DFT results

Compound  Symmetry  Case  Theory  Formation energy [eV]
Cd5S3Se2  Immm  neutral missing Se atom (V_Se), pure-element reservoirs, 30-atom supercell  DFT-PBEsol  1.74